Calculated properties

- HfO2: monoclinic HfO2 with 1 C and 4 H added, in charge state +2, structure 566aa5: PBEsol ΔE vs. initial structure -0.39 eV
- Si: silicon with 2 C, 1 Ge and 1 H added, and 1 Si removed, in charge state −1, structure 280b13: PBEsol ΔE vs. initial structure -0.51 eV
- Cu: the Cu(111) surface with 1 F and 2 S added, structure d7359c: r²SCAN ΔE vs. initial structure -1.00 eV
- Al2O3: α-Al2O3 with 1 C and 1 H added, and 1 Al and 2 O removed, in charge state +2, structure b4fa1c: PBEsol ΔE vs. initial structure -1.50 eV